| crystal | system | theory | dTS(Hf–C) of the bond cleaved in the reaction [Å] | lower bound on the magnitude of the imaginary vibrational frequency at the transition state [1/cm] |
|---|---|---|---|---|
| clean Cu(111) | reaction HfCp2Me2 → Hf(C5H5)2Me* + Me* (HfCp2Me2 = bis(cyclopentadienyl)dimethylhafnium), 0.88 nm² supercell | r²SCAN+rVV10 | 2.75 | 26 |